Computed values

Formula	Space group	Case	Functional	Remark	Substitution energy [eV]
trigonal BiB2O4F	P3_2	In-for-B substitution (next to 1 F and 3 O), 1 in every 6 substituted	SevenNet-l3i5+D3(BJ) (machine-learned potential)	-	3.5
cubic AgBC4N4	P-43m	Cl-for-C substitution, 1 in every 12 substituted	r²SCAN	-	2.8
monoclinic Pb7S2Se5	C2/m	I-for-S substitution, 1 in every 6 substituted	PET-MAD-S 1.6 (machine-learned potential)	-	0.5
orthorhombic CdAg2GeS4	Pmn2_1	Br-for-S substitution (site 2 of 3), 1 in every 16 substituted	HSE	-	1.1
cubic PdTe2	Pa-3	S-for-Te substitution, 1 in every 16 substituted	SCAN	doubtful: it includes the strain energy of another functional's geometry	0.5
tetragonal CdAs2	I4_122	Sc-for-Cd substitution, 1 in every 8 substituted	HSE	doubtful: it includes the strain energy of another functional's geometry	-0.7
NiAs-type AlAs	P63/mmc	Li substituting for Al, 1 in 18	HSE	doubtful: it includes the strain energy of another functional's geometry	0.3
cubic TiSrO3	Pm-3m	Ir-for-Sr substitution, 1 in every 8 substituted	HSE	doubtful: the cell's symmetry or starting geometry may have kept it from a lower structure	10.9